DFT results

compound; system; method; Δz of GaH at 10.3 fs [Å]; Δz of GaH at 22.3 fs [Å]; Δz of GaH at 35.8 fs [Å]; Δz of GaH at 58.3 fs [Å]; Δz of GaH at 97.3 fs [Å]
GaN(0001), with H on three in four of the top Ga atoms; recoil ejection of GaH from the surface, single 9.915 eV recoil event, entire GaH fragment knocked perpendicularly away from the surface, initially held by 3 Ga–N bonds with its Ga atom 1.55 Å lower than the highest atom, lateral cell area 1.05 nm², 0 K; r2SCAN molecular dynamics; 0.520; 1.05; 1.51; 2.00; 2.51